Calculated properties

Task: estimate the r2SCAN ΔSCF on r2SCAN+rVV10 geometries result for a surface Ir atom (bonded to 9 Ir, and to N of the adsorbate; 1.1 Å below the adsorbate-free surface's top heavy atom) beside intact adsorbed N2 on Ir(111), with a quarter layer of O in fcc hollows (2×2) (coverage 0.98 per nm²).
Answer: core-level Ir 4f7/2 binding energy (from the Fermi level, calibrated to one measured line) 60.78 eV, core-level Ir 4f7/2 binding-energy shift (relative to the substrate's own line) -0.03 eV, initial-state part of the Ir 4f7/2 shift (relative to the substrate's own line) -0.19 eV and final-state (screening) part of the Ir 4f7/2 shift (relative to the substrate's own line) 0.16 eV